According to DFT (PBEsol), the band of the Hf-Cl stretch of Cl bonded to Hf (mixed with the motion of the slab's own bonds; the lower in wavenumber of 2 such; one mode per cell) at the reacting site after the step N-H* + HfCl4 → N-HfCl3* + HCl on Si(100)-(2×1) with coadsorbed NH2 and H (one pair per dimer, all NH2 along one edge of the dimer row) (simulation cell of 1.2 nm²) (remark: not checked against measurements; the product may have lower forms; less sure, as it couples to atoms that were held; rough, from few k-points) has an IR band intensity per simulation cell (sum over both field directions parallel to the surface) of 35 km/mol.